First-principles data

When the reaction MoCp(CO)2* → Mo(CO)2* + (Cp)* on Mo(110) precovered with 11.4 O per nm² (1.75 nm² cell) is calculated with optB88-vdW//rev-vdW-DF2 (remark: the same calculation in rev-vdW-DF2 missed its lab check on clean surfaces' barriers; the layer has a lower arrangement that the search missed; the barrier may be far too high, as the path may not begin at the reactant's lowest pose; the clean surface's cell may differ in width), the coverage-induced shift of the transition-state energy from its clean-surface value, both relative to the gas phase is 3.66 eV.
When the reaction Ru(C2H5)Cp(CO)2* → RuCp(CO)2* + C2H5* on Ru(0001) precovered with 10.1 O per nm² (1.59 nm² cell) is calculated with RPBE//rev-vdW-DF2 (remark: it binds differently on the clean surface; the top lies below the separated reactants or products), the coverage-induced shift of the transition-state energy from its clean-surface value, both relative to the gas phase is 1.10 eV.